DFT results

Crystal	Space group	System	Functional	Remark	Change in relaxed ideal work of fracture per As atom (energy at the new surface minus that in the bulk, negative if embrittling) [eV]	Change in relaxed work of separation ΔW_sep/W_sep,0 relative to the pure crystal [%]
Cu	Fm-3m	cleavage through a sheet of As on Cu sites in the (100) plane, 3.92 As per nm² or 1 per 4 primitive cells of the plane, neutral cell, cut between atomic planes 1.79 Å apart	PBEsol on rescaled r2SCAN geometries	the same calculation in r2SCAN missed its lab check	-1.11	-19.1